We ran vdW-DF on the (101) surface plane of GaZn$_{4}$Ca$_{5}$ (space group #123) (film thickness 3.5 Å) and found that its work function Φ is 1.94 eV.

When a (11-20) film of CaCu2Al (about 10 Å thick, with Si for the outermost Al) is calculated with SCAN+rVV10, the work function Φ is 3.71 eV.

When the (110) surface plane of Ir$_{2}$HfSc (space group #123) (film thickness 8.8 Å) is calculated with DFT-HSE06, the work function Φ is 4.31 eV.

We ran DFT-r2SCAN on the (11$\bar{2}$0) surface plane of Ni$_{2}$Co$_{3}$Fe$_{2}$ (space group #160) (film thickness 3.7 Å) and found that its work function Φ is 4.07 eV.

When the (101) surface of Sr5AgZn4 (space group P4/mmm) (3.7 Å film) is calculated with DFT-HSE06, the work function Φ is 2.96 eV.

We ran DFT-PBEsol on the (11$\bar{2}$0) surface plane of Hf$_{2}$CSb (space group #194) (film thickness 8.4 Å) and found that its work function Φ is 4.10 eV.

We ran HSEsol on the (010) surface plane of W$_{3}$Ti (space group #71) (film thickness 6.6 Å) and found that its work function Φ is 4.98 eV.

We ran DFT (LDA) on the (11$\bar{2}$0) surface plane of InTi$_{2}$N (space group #166) (film thickness 6.1 Å) and found that its work function Φ is 3.39 eV.

When the (100) surface of CoIn5 (space group I4/mcm) (3.5 Å film) is calculated with DFT-HSE06 (remark: doubtful), the work function Φ is 3.90 eV.

We ran HSE12 on the (001) surface of TaGe (space group P213) (12.7 Å film) and found that its work function Φ is 4.23 eV.

When the (10$\bar{1}$0) surface plane of Al$_{2}$Mo$_{3}$Ti$_{3}$ (space group #155) (film thickness 10.2 Å) is calculated with DFT-r2SCAN, the work function Φ is 3.95 eV.

We ran DFT-HSE06 on the (11$\bar{2}$0) surface plane of ZnCo$_{2}$ScGe$_{2}$ (space group #164) (film thickness 4.0 Å) and found that its work function Φ is 4.48 eV.

We ran DFT-HSE06 on the (100) surface plane of Cu$_{3}$Pt (space group #139) (film thickness 5.6 Å) and found that its work function Φ is 4.66 eV.

When the (0001) surface plane of Al$_{4}$Pt$_{2}$Mn (space group #166) (film thickness 13.5 Å) is calculated with DFT-r2SCAN (remark: doubtful), the work function Φ is 4.25 eV.

We ran TM on a free-standing 2D crystal of SnTiSe$_{4}$ (space group #12) (4-layer slab) and found that its work function Φ is 5.84 eV.

We ran DFT-HSE06 on the (100) surface of SrRhGe3 (space group I4mm) (4.4 Å film) and found that its work function Φ is 3.87 eV.

When the (100) surface plane of Al$_{3}$Y$_{2}$Si$_{2}$ (space group #12) (film thickness 19.8 Å) is calculated with DFT-r2SCAN, the work function Φ is 3.68 eV.

When the (100) surface plane of CoTiGe (space group #62) (film thickness 12.3 Å) is calculated with BEEF-vdW, the work function Φ is 3.23 eV.

We ran DFT-r2SCAN on the (110) surface plane of ZnRuZr$_{2}$ (space group #123) (film thickness 9.2 Å) and found that its work function Φ is 4.09 eV.

We ran DFT-PBEsol on the (100) surface plane of Pt$_{2}$IrB$_{2}$ (space group #12) (film thickness 12.1 Å) and found that its work function Φ is 5.40 eV.

When the (11$\bar{2}$0) surface plane of MoVC (space group #156) (film thickness 7.4 Å) is calculated with DFT (LDA), the work function Φ is 4.21 eV.

When the (010) surface plane of CuGe$_{2}$P$_{3}$ (space group #9) (film thickness 17.0 Å) is calculated with DFT-PBEsol (remark: doubtful), the work function Φ is 4.81 eV.

We ran DFT-r2SCAN on the (001) surface plane of Ni$_{6}$Ir$_{2}$Mn (space group #2) (film thickness 10.8 Å) (remark: not the ground state) and found that its work function Φ is 4.40 eV.

When the (010) surface plane of MoZrGe (space group #62) (film thickness 5.3 Å) is calculated with r2SCAN+SOC, the work function Φ is 3.97 eV.